DFT results

Formula, Symmetry, Case, Functional, Remark, Result
Nb at the (10-13)[1-210] symmetric tilt grain boundary in hcp Ru, -, one solute atom per 0.67 nm², GGA-PBEsol, only its sign in r2SCAN was checked against measurements, "Rice-Wang ΔW_sep per solute, most favorable free-surface site on either side of the fracture (< 0 embrittling) 0.01 eV"
amorphous gallium-zinc oxide (1:1 Ga:Zn), -, "Ga atom (bonded to 4 O; 3.47 Å from the defect) at interstitial H (charge -1; as H on metal; nearest metals Ga at 1.5 Å, Zn at 2.1 Å, Ga at 2.7 Å, Zn at 2.9 Å and Ga at 3.1 Å)", HSE06 on r2SCAN geometries, such values missed their lab check; a learned potential made the glass; usually not the lowest form at this charge; includes a lasting rearrangement of the glass, ⁷¹Ga quadrupole coupling constant (C_Q) 14.3 MHz
"H-ended Ge(111), one H bonded to each top-layer Ge atom", -, "reaction Ge-H* + Si2Cl6 → Ge-Si(SiCl3)Cl2* + HCl (ligand exchange on a hydrogen-ended surface; SiCl3 = trichlorosilyl), 1.25 nm² cell", transition-state theory on HSE06-D3(BJ)//r2SCAN+rVV10 with a ωB97M-V cluster correction, not checked against measurements, log10(k/s⁻¹) from the adsorbed state at 300 °C -7.5; log10(k/s⁻¹) from the adsorbed state at 400 °C -4.5
antipolar o-Hf₀.₅Zr₀.₅O₂ (Pbca) with 3.12% Be cation substitution compensated by 1.56% vacancies on the O sublattice, -, "clamped to the polar phase's (111) plane at +2% biaxial strain, in its own lowest orientation, one quasi-random Zr16Hf15BeO63 cell", GGA-PBEsol, not checked against measurements, relative energy with respect to the ferroelectric Pca2_1 film 10.6 meV per formula unit
Nb₄N₃ (niobium nitride), I4/mmm, "O at a vacancy trap on the Nb sublattice, the lowest of the inequivalent Nb sites, O next to 5 Nb, host N displaced off the lattice sites", RPBE on rescaled r2SCAN geometries, "not checked against measurements; the lowest interstitial has a host atom off its site, which may take a high barrier to reach; in the undisturbed crystal it would dissolve less, bind to vacancies more strongly and perhaps move faster", "ZPE-uncorrected E_bind(O_i–vacancy) with attraction taken as positive 1.35 eV; zero-point-corrected vacancy binding energy E_bind of interstitial O (ZPE from r2SCAN, positive when binding is favorable) 1.34 eV"
W₅Si₃ (tungsten silicide), I4/mcm, "W5Si3-type structure, in tension along [100], other stresses relaxed", RPBE, -, true tensile stress at 15% strain 21.6 GPa; true tensile stress at 17.5% strain 22.0 GPa; true tensile stress at 20% strain 21.9 GPa; true tensile stress at 22.5% strain 21.8 GPa; true tensile stress at 25% strain 21.7 GPa; true tensile stress at 27.5% strain 20.5 GPa
gas-phase oxidative addition Ir(C₂H₄)(acac) + CH₃CH₂I → Ir(C₂H₄)(C₂H₅)(acac)I, -, acac: acetylacetonate, ωB97M-V//ωB97X-D3(BJ), this method missed its lab check on transition metals' reaction enthalpies, "ΔH of reaction at 298 K -217.6 kJ mol⁻¹; ΔG_rxn (100 °C, 1 bar) -145.2 kJ mol⁻¹; ΔG_rxn (200 °C, 1 bar) -125.4 kJ mol⁻¹; ΔG_rxn (300 °C, 1 bar) -105.6 kJ mol⁻¹; ΔG_rxn (400 °C, 1 bar) -86.0 kJ mol⁻¹"
wurtzite GaN, P6₃mc, "complex formed by nitrogen-site phosphorus and gallium-site beryllium (P_N–Be_Ga), charge 0, spin 1/2, about Cs symmetry, nucleus: N with 1 Be at 1.74 Å and 3 Ga at 1.94 to 1.97 Å, 3.02 Å from the atom with the most spin", r2SCAN on HSE06 geometries, in a test radical the isotropic part was over 25% off the all-electron value, isotropic ¹⁴N hfcc 11.3 MHz; dipolar hyperfine coupling T of ¹⁴N (A∥ = A_iso + 2T) 4.09 MHz
Ce-for-Zn substitution at the (213̄0) 180° domain wall of wurtzite-structure ZnO, -, "an IDB* with a kink every 2½ cells, whose step moves those kinks, charge +2, one defect per 89 Å² of wall", HSE06 on r2SCAN+rVV10 geometries, "not checked against measurements; uncorrected for its images' field, which can attract the wall", "trapping energy of the defect at the domain wall, positive if attractive 0.240 eV; absolute value of the defect energy difference between the two domains 0.007 eV"
Ir_3 cluster on the clean InP(110) surface, -, "lowest form found, including any reaction with the surface", rev-vdW-DF2, "the same calculation in r2SCAN+rVV10 missed its lab check; an atom lies within the surface; it reacts with the surface, and a lower structure may well be missing", E_b/n relative to isolated adatoms (positive = attractive) 0.43 eV; energy per atom above the bulk-metal reference 0.43 eV
"Si(OSiH₃)(CH₃)₂–OSiH₃ + H₂PO₄⁻(aq) (Si–O cleavage, low-k SiCOH cluster model)", -, "3 further explicit waters, etchant at 1 mol/L, associative path", ωB97M-V/SMD//B3LYP-D4, "this method missed its lab check; no saddle was found, so a constrained structure stands in for it", ΔE_elec of TS1 (Si-O formation) vs. separated reactants 4.2 kJ mol⁻¹
reaction SiH3N(CH3)2* → SiH2N(CH3)2* + H* on Si-terminated CoSi2(111) precovered with 2.7 Me-amd per nm², -, "1.49 nm² cell, Me-amd: N,N'-dimethylacetamidinate", harmonic transition-state theory on rev-vdW-DF2, "this method missed its lab check on clean surfaces' barriers; the layer has a lower arrangement that the search missed; may be too fast, as any rise to the separated fragments isn't counted", "base-10 logarithm of the reaction probability per incident gas molecule at 300 °C, if not blocked by the layer -7.5"
"bare Si(100), with buckled dimers (p(2×2))", -, "band of the bend of CH bonded to two C and Hf (mixed with the C-C stretch of CH bonded to two C and Hf; the 3rd highest in wavenumber of 6 such; one mode per cell) at the reacting site after the step HfCp(NMe2)3 → Hf(C5H5)(NMe2)2* + NMe2*, 1.2 nm² cell", GGA-PBEsol, not checked against measurements; the product may have lower forms, infrared intensity per cell for polarization perpendicular to the surface 0.1 km/mol
beta-Si3N4, P63/m, "Rh on Si's site, charge 0, spin 1/2, about Cs symmetry, nucleus: N with 2 Si at 1.69 to 1.71 Å and 1 Rh at 1.95 Å, 1.95 Å from the atom with the most spin, mean of 2 alike", PBEsol on HSE06 geometries, -, isotropic ¹⁴N hfcc 5.68 MHz; dipolar hyperfine coupling T of ¹⁴N (A∥ = A_iso + 2T) 4.90 MHz; C_Q(¹⁴N) -2.49 MHz; Voronoi atomic spin population ρ 0.091 electrons
NbB2, P6/mmm, "La migration by the vacancy mechanism, on Nb's site, paired with a vacancy of Nb", r²SCAN, this method missed its lab check; the ideal crystal is unstable in this method, activation energy of diffusion at a fixed vacancy concentration 5.62 eV
alpha-quartz SiO₂, P3₂21, "complex formed by hydrogen in an interstitial position and silicon-site tin (Hᵢ–Sn_Si), net spin 0 μB at charge +1 and 1 μB at charge 0", r²SCAN, "other motions may carry the capture; such barriers missed their lab check, and real ones can be far lower", Marcus activation energy for electron capture by the defect in charge state +1 0.26 eV
amorphous indium-zinc oxide (1:3 In:Zn), -, "O atom (bonded to 1 In and 3 Zn; 2.41 Å from the defect) at an O vacancy with one H 3.2 Å away (charge -1; as H on metal; the missing O was bonded to 4 Zn; the metals nearest to the vacant site are Zn at 1.5 Å, Zn at 1.6 Å, Zn at 2.0 Å, Zn at 2.7 Å and Zn at 3.2 Å)", r²SCAN, "such values missed their lab check; a learned potential made the glass; it may ionize in a larger cell; metals trap two of the electrons, and in HSE06 such forms are almost never as stable as charge +1", C_Q (e²qQ/h) of ¹⁷O -2.12 MHz; η (EFG) 0.63
rock-salt GaN co-doped with 16.7 at.% Zn and 16.7 at.% Sn (cation basis), -, "stress-free, one quasi-random Ga32Zn8Sn8N48 cell", HSE06 on r2SCAN+rVV10 geometries, the same calculation in r2SCAN+rVV10 missed its lab check, energy relative to the wurtzite phase 756.0 meV per formula unit
"chlorinated α-Al2O3(0001), with 5.1 terminal Cl and 5.1 bridging OH per nm²", -, "C atom (in C6H18N3Zr; bonded to 3 H and N; one of 6 alike) of the adsorbed product of the step O-H* + Zr(NMe2)4 → O-Zr(NMe2)3* + HNMe2, coverage 0.73 per nm²", r2SCAN on r2SCAN+rVV10 geometries, the product may have lower forms, "ground-state Bader charge of C 0.38 e; net Bader charge of the core-ionized carbon atom, core-hole charge included -0.75 e; Bader electrons gained by the adsorbate upon core-hole creation (overestimates the charge transfer) 0.13; CLS_max − CLS_min for C 1s over like atoms (initial state) 0.68 eV"
"[BF₃-OSiH₃]⁻ + OH⁻ reaction (B–O bond cleavage, aqueous, cluster model of borosilicate glass)", -, "3 further explicit waters, etchant at 1 mol/L, direct path with no adduct", r2SCAN-D4/SMD//B3LYP-D4, this method missed its lab check; the change with temperature is unreliable; continuum solvation is poor at so high a charge, log10 of the pseudo-first-order Eyring rate constant per bond in s⁻¹ at 80 °C and 1 mol/L etchant -15.1
IrO2, P42/mnm, "interstitial Cl, Cl takes a site of O and pushes that atom out, under 1 bar each of HCl and H2, if no compound forms", r2SCAN+rVV10 on rescaled r2SCAN geometries, not checked against measurements, log10 of the chlorine solubility (atoms per host atom) at 100 °C -99.0; log10 of the chlorine solubility (atoms per host atom) at 400 °C -56.9; log10 of the chlorine solubility (atoms per host atom) at 800 °C -37.3
proton-transfer transition state of the gas-phase ligand exchange AlH(CH₃)₂ + HN(CH₃)₂ → Al(N(CH₃)₂)(CH₃)₂ + H₂, -, singlet path, ωB97X-D3(BJ), -, imaginary frequency ν‡ (absolute value) 1222 cm-1; length of the additional Al-H bond between the two reactants 1.80 Å; Al-H Mayer bond order (extra bond between the reactants) 0.24; Hirshfeld charge of the first reactant fragment 0.00 e
an O vacancy near the interface of amorphous ZrO2 on amorphous Al2O3, -, 1.8 Å into the amorphous ZrO2 from interface 1, HSE, one site in one model; shallow levels aren't counted; a lower structure may be missing, stable charge state at the VBM of amorphous ZrO₂ 2 e; equilibrium charge state at E_F = E_C in a-ZrO₂ 0.00 e
cubic In₂O₃, -, "complex formed by the indium vacancy and oxygen-site nitrogen (V_In–N_O), charge 0, spin 1, on the In site with 6 O at a mean 2.19 Å, about C1 symmetry, nucleus: In with 5 O at 2.09 to 2.18 Å, 3.47 Å from the atom with the most spin", PBEsol on HSE06 geometries, the isotropic part lacks core polarization, A_iso(¹¹⁵In) 25.3 MHz; b(¹¹⁵In) (A∥ = a + 2b) 3.81 MHz